At the r2SCAN on r2SCAN+rVV10 geometries level, a surface O atom (bonded to 2 La, and to C of the adsorbate; 0.9 Å above the adsorbate-free surface's top heavy atom) beside intact adsorbed HCOOH on bare hexagonal La2O3(0001) (coverage 0.83 per nm²) (remark: at best metastable, as a reacted form is lower; a bond of the surface opens) shows an initial-state Bader charge of O (no core hole) of -1.31 e.
At the r2SCAN+rVV10 level, the reaction H* + H* → H2(g) (recombinative desorption) at facing atoms of two dimer rows (Ge-H and Sn-H) on hydrogen-passivated germanium (001) surface with 2×1 periodicity (2.56 nm² cell) shows a zero-point correction to the activation barrier of -0.12 eV and a ΔZPE of reaction (to separated products) of -0.11 eV.